PBEsol gives Ni3Se8 (R-3) a ρ of 6.87 g/cm^3, an energy relative to the most stable decomposition products of 33 meV/atom and a N(EF) of 0.49 per eV per atom.

r2SCAN predicts that the (201) surface of Th5Pd2 (C2/c) has a surface energy of 1.18 J m-2.